formula, symmetry, case, theory, volume [Å³ per atom]
Zr8Co2N, C2/m, +2.4% uniaxial strain along [010], DFT-r2SCAN, 19